{"compound": "one Ta atom on free-standing pristine monolayer 1H-MoS2, at 2% biaxial tension", "method": "r2SCAN+rVV10", "remark": "not checked against measurements; a trap on the path costs more to leave", "E_b for penetration through the sheet, from the landing site [eV]": 0.49}
{"compound": "gas-phase ligand exchange between NbF₅ and In(CH₃)₃ to form Nb(CH₃)F₄ and In(CH₃)₂F", "method": "transition-state theory with Eckart tunneling on r2SCAN-D4//ωB97X-D3(BJ)", "remark": "not checked against measurements; in ωB97M-V at 300 °C it's limited by the products' separation, so only an upper bound; overstated, as the saddle lies below the reactants", "log10 of the high-pressure-limit rate constant (cm³ molecule⁻¹ s⁻¹) at 100 °C": -14.9, "log10 of the high-pressure-limit rate constant (cm³ molecule⁻¹ s⁻¹) at 200 °C": -13.6, "log10 of the high-pressure-limit rate constant (cm³ molecule⁻¹ s⁻¹) at 300 °C": -12.8, "log10 of the high-pressure-limit rate constant (cm³ molecule⁻¹ s⁻¹) at 400 °C": -12.4}
{"compound": "NbCl₅(C₂H₄) → NbCl₄(C₂H₄) + Cl (gas phase)", "method": "PBE0-D3(BJ)//ωB97X-D3(BJ)", "remark": "not checked against measurements", "bond strength (BDE, 0 K) [eV]": 2.81}
{"compound": "bilayer of GaSe-type Ga2SeTe (Se-Ga-Ga-Te from the bottom) sliding from AbbA BccB to AbbA CaaC stacking", "system": "sites lettered from the bottom, anions in capitals", "method": "HSE06-D3(BJ) on r2SCAN+rVV10 geometries", "remark": "not checked against measurements", "change in the electrostatic potential jump, upper minus lower vacuum [mV]": 41.9, "2D switchable OOP polarization (half the absolute change in dipole moment per area) [pC/m]": 0.185}
{"compound": "HCOOH* → HCOO* + H* step on the (0001) facet of Ru precovered with 1.3 DMBD per nm²", "system": "1.59 nm² cell, dmbd: 2,3-dimethylbutadiene", "method": "harmonic transition-state theory on RPBE//rev-vdW-DF2", "log10(k_1/s⁻¹), forward step, T = 200 °C": 11.4, "log10(k_1/s⁻¹), forward step, T = 300 °C": 11.7, "log10(k_1/s⁻¹), forward step, T = 400 °C": 12.0, "common logarithm of the rate constant of the back reaction in s⁻¹ per site, at 300 °C and unit coverages": 4.0}
{"compound": "vapour-phase ligand metathesis BHBr₂ + BH₃ → 2 BH₂Br", "method": "CCSD(T)//ωB97X-D3(BJ)", "remark": "not checked against measurements", "ΔH_rxn at 298 K [kJ mol⁻¹]": -12.3}
{"compound": "hydroxylated bixbyite In2O3(111), with 3.4 bridging OH per nm²", "system": "surface In atom (bonded to 5 O, and to F of the adsorbate; 1.7 Å below the adsorbate-free surface's top heavy atom) beside reacted HF (split into F (on In) and H (on O)), coverage 0.56 per nm²", "method": "r2SCAN ΔSCF on r2SCAN+rVV10 geometries", "remark": "its lab check passed, but had no case like this; other products may be lower", "In 3d5/2 relative binding energy (substrate line set to zero) [eV]": 0.44, "ΔBE_initial(In 3d5/2) vs. substrate peak [eV]": 0.23, "final-state term of ΔE_B(In 3d5/2) relative to the substrate peak [eV]": 0.21}
{"compound": "wurtzite AlN", "space_group": "P6₃mc, No. 186", "system": "C_N-Ga_Al pair, charge 0, spin 1/2, about C1 symmetry, nucleus: Ga with 1 C at 1.93 Å and 3 N at 1.95 to 1.96 Å, part of the defect, 1.93 Å from the atom with the most spin", "method": "PBEsol on HSE06 geometries", "remark": "the isotropic part lacks core polarization", "Fermi contact term for ⁶⁹Ga [MHz]": -85.9, "Ga-69 dipolar hyperfine constant A_dip (A∥ = A_iso + 2A_dip) [MHz]": 2.61}
{"compound": "CCHCC on the Al-precovered (15.6 atoms nm⁻²), Al/Ir-terminated IrAl(110) surface", "system": "1.02 nm² cell", "method": "optB88-vdW//rev-vdW-DF2", "remark": "the same calculation in rev-vdW-DF2 missed its lab check on clean surfaces; an adsorbed state may be short-lived", "reaction energy of formation from gaseous CH₄ and gaseous H₂ [eV]": 6.12, "change in adsorption energy relative to the clean surface (positive = weaker binding) [eV]": -0.55}
{"compound": "Ni at the coincidence interface of Rh(111) with two sheets of graphene", "system": "most stable site, one solute atom per 0.81 nm², matched at 13:16 surface cells, rotated by 13.9°, graphene strained by -1.6% and -1.6%", "method": "r2SCAN+rVV10", "remark": "an idealized interface, with no sites tried inside the graphene", "r_min(Ni–Rh) measured from the solute [Å]": 2.59, "net atomic charge of the Ni solute (Bader) [e]": 0.34, "Hirshfeld magnetic moment of the Ni solute [μB]": 1.04, "atomic volume of the Ni solute (Voronoi) [Å³]": 13.1}
{"compound": "V atom occupying an Cu site in amorphous Cu₅₀Ta₅₀", "system": "mean over sites", "method": "r²SCAN", "remark": "a learned potential made the glass", "QTAIM charge of V [e]": 0.43, "V Bader volume [Å³]": 11.3, "magnetic moment of V [μB]": 0.8, "first-neighbour distance of the V atom [Å]": 2.47}
{"compound": "Cu_1 on Au(100)", "method": "r2SCAN+rVV10", "shortest adatom–Au bond length at the saddle point of the hop with the lowest activation energy [Å]": 2.42, "adatom z coordinate at the saddle point of the easiest hop, with the clean surface's topmost atom at z = 0 [Å]": 1.80, "Bader charge at the saddle point of the lowest-barrier hop [e]": 0.30, "unsigned Hirshfeld spin moment of the adatom in the transition state for the easiest hop [μB]": 0.00}